Computed values

## BaAu2Ga3 (space group C2/m)
DFT-r2SCAN results
Ba 5d contribution to N(EF) in states per eV per Ba atom: 0.59
Au 5d contribution to N(EF) in states per eV per Au atom: 0.098
Ga 4s contribution to N(EF) in states per eV per Ga atom: 0.058
Ga 4p contribution to N(EF) in states per eV per Ga atom: 0.45

## HfPt4Cu3 (space group I4/mmm)
DFT-r2SCAN results
Hf 5d contribution to N(EF) in states per eV per Hf atom: 0.42
Pt 5d contribution to N(EF) in states per eV per Pt atom: 0.29
Cu 3d contribution to N(EF) in states per eV per Cu atom: 0.18

## La4YSn3 (space group I4/mcm)
DFT-r2SCAN results
La 5d contribution to N(EF) in states per eV per La atom: 1.18
La 4f contribution to N(EF) in states per eV per La atom: 0.083
Y 4d contribution to N(EF) in states per eV per Y atom: 0.69
Sn 5s contribution to N(EF) in states per eV per Sn atom: 0.016
Sn 5p contribution to N(EF) in states per eV per Sn atom: 0.15

## GeTaS3 (space group Pnma)
r2SCAN+rVV10 results
Ge 4s contribution to N(EF) in states per eV per Ge atom: 0.033
Ge 4p contribution to N(EF) in states per eV per Ge atom: 0.15
Ta 5d contribution to N(EF) in states per eV per Ta atom: 0.92
S 3p contribution to N(EF) in states per eV per S atom: 0.13

## Y2Fe6Co6P7 (space group P-6)
DFT-r2SCAN results
Y 4d contribution to N(EF) in states per eV per Y atom: 0.27
Fe 3d contribution to N(EF) in states per eV per Fe atom: 0.58
Co 3d contribution to N(EF) in states per eV per Co atom: 0.50
P 3p contribution to N(EF) in states per eV per P atom: 0.091

## Ba3Pd8Pt (space group R-3m)
DFT-r2SCAN results
Ba 5d contribution to N(EF) in states per eV per Ba atom: 0.14
Pd 4d contribution to N(EF) in states per eV per Pd atom: 0.96
Pt 5d contribution to N(EF) in states per eV per Pt atom: 1.03

## Sc2RhPd (space group P4/mmm)
DFT-r2SCAN results
Sc 3d contribution to N(EF) in states per eV per Sc atom: 0.47
Rh 4d contribution to N(EF) in states per eV per Rh atom: 0.40
Pd 4d contribution to N(EF) in states per eV per Pd atom: 0.18

## La3SbTe2 (space group C2/c)
r2SCAN+rVV10 results
La 5d contribution to N(EF) in states per eV per La atom: 0.74
La 4f contribution to N(EF) in states per eV per La atom: 0.16
Sb 5s contribution to N(EF) in states per eV per Sb atom: 0.003
Sb 5p contribution to N(EF) in states per eV per Sb atom: 0.094
Te 5s contribution to N(EF) in states per eV per Te atom: 0.003
Te 5p contribution to N(EF) in states per eV per Te atom: 0.062

## Ba3Sr2Ca (space group Cmmm)
DFT-r2SCAN results
Ba 5d contribution to N(EF) in states per eV per Ba atom: 1.13
Sr 4d contribution to N(EF) in states per eV per Sr atom: 0.67
Ca 3d contribution to N(EF) in states per eV per Ca atom: 0.56

## RhBi4 (space group P4/nbm)
r2SCAN+rVV10 results
Rh 4d contribution to N(EF) in states per eV per Rh atom: 0.54
Bi 6s contribution to N(EF) in states per eV per Bi atom: 0.057
Bi 6p contribution to N(EF) in states per eV per Bi atom: 0.47

## Y4AlTe (space group Pnma)
DFT-r2SCAN results
Y 4d contribution to N(EF) in states per eV per Y atom: 0.87
Al 3p contribution to N(EF) in states per eV per Al atom: 0.19
Te 5s contribution to N(EF) in states per eV per Te atom: 0.010
Te 5p contribution to N(EF) in states per eV per Te atom: 0.051

## Mg2AgZn6 (space group C2/m)
DFT-r2SCAN results
Ag 4d contribution to N(EF) in states per eV per Ag atom: 0.024
Zn 3d contribution to N(EF) in states per eV per Zn atom: 0.005

## BaSr2LaPd (space group P4/mmm)
DFT-r2SCAN results
Ba 5d contribution to N(EF) in states per eV per Ba atom: 1.04
Sr 4d contribution to N(EF) in states per eV per Sr atom: 0.53
La 5d contribution to N(EF) in states per eV per La atom: 1.16
La 4f contribution to N(EF) in states per eV per La atom: 0.092
Pd 4d contribution to N(EF) in states per eV per Pd atom: 0.076

## Sr3AlGe3 (space group C2/m)
DFT-r2SCAN results
Sr 4d contribution to N(EF) in states per eV per Sr atom: 0.26
Al 3p contribution to N(EF) in states per eV per Al atom: 0.13
Ge 4s contribution to N(EF) in states per eV per Ge atom: 0.022
Ge 4p contribution to N(EF) in states per eV per Ge atom: 0.13

## Sr2Pd5As4 (space group Fmmm)
DFT-r2SCAN results
Sr 4d contribution to N(EF) in states per eV per Sr atom: 0.23
Pd 4d contribution to N(EF) in states per eV per Pd atom: 0.28
As 4s contribution to N(EF) in states per eV per As atom: 0.043
As 4p contribution to N(EF) in states per eV per As atom: 0.52

## YAuSi (space group Pmmm)
DFT-r2SCAN results
Y 4d contribution to N(EF) in states per eV per Y atom: 0.59
Au 5d contribution to N(EF) in states per eV per Au atom: 0.073
Si 3p contribution to N(EF) in states per eV per Si atom: 0.23

## La2Pt4Sn3Bi (space group P-4m2)
DFT-r2SCAN results
La 5d contribution to N(EF) in states per eV per La atom: 0.81
La 4f contribution to N(EF) in states per eV per La atom: 0.12
Pt 5d contribution to N(EF) in states per eV per Pt atom: 0.33
Sn 5s contribution to N(EF) in states per eV per Sn atom: 0.061
Sn 5p contribution to N(EF) in states per eV per Sn atom: 0.51
Bi 6s contribution to N(EF) in states per eV per Bi atom: 0.12

## SrAg3In4 (space group P4/mmm)
DFT-r2SCAN results
Sr 4d contribution to N(EF) in states per eV per Sr atom: 0.46
Ag 4d contribution to N(EF) in states per eV per Ag atom: 0.054
In 5s contribution to N(EF) in states per eV per In atom: 0.084
In 5p contribution to N(EF) in states per eV per In atom: 0.45

## TiVW6 (space group P4/mmm)
DFT-r2SCAN results
Ti 3d contribution to N(EF) in states per eV per Ti atom: 0.58
V 3d contribution to N(EF) in states per eV per V atom: 0.54
W 5d contribution to N(EF) in states per eV per W atom: 0.35

## NaAc2MnO6 (space group P21/c)
r2SCAN+U results
Mn 3d contribution to N(EF) in states per eV per Mn atom: 0.50
Ac 6d contribution to N(EF) in states per eV per Ac atom: 0.053
Ac 5f contribution to N(EF) in states per eV per Ac atom: 0.056
O 2p contribution to N(EF) in states per eV per O atom: 0.92

## Cr2ZnN (space group R3m)
DFT-r2SCAN results
Cr 3d contribution to N(EF) in states per eV per Cr atom: 0.35
Zn 3d contribution to N(EF) in states per eV per Zn atom: 0.005
N 2p contribution to N(EF) in states per eV per N atom: 0.041

## Sc3AgO (space group Cmcm)
DFT-r2SCAN results
Sc 3d contribution to N(EF) in states per eV per Sc atom: 1.09
Ag 4d contribution to N(EF) in states per eV per Ag atom: 0.081
O 2p contribution to N(EF) in states per eV per O atom: 0.036

## Sr6IrAu (space group C2/m)
r2SCAN+rVV10 results
Sr 4d contribution to N(EF) in states per eV per Sr atom: 0.57
Ir 5d contribution to N(EF) in states per eV per Ir atom: 0.15
Au 5d contribution to N(EF) in states per eV per Au atom: 0.022

## Zr6Al2S (space group P2_1/c)
DFT-r2SCAN results
Zr 4d contribution to N(EF) in states per eV per Zr atom: 1.08
Al 3p contribution to N(EF) in states per eV per Al atom: 0.29
S 3p contribution to N(EF) in states per eV per S atom: 0.064